First-principles data

formula, case, functional, remark, relative energy E_rel vs. the R3̄m (form 1) polymorph [meV/atom]
α-ThSi2-type CaSi₂, -, PET-MAD-S 1.6 (machine-learned potential), -, 14.59
3R graphite (C), initial space group C2/m, PBEsol, doubtful: it includes the strain energy of another functional's geometry, -1.87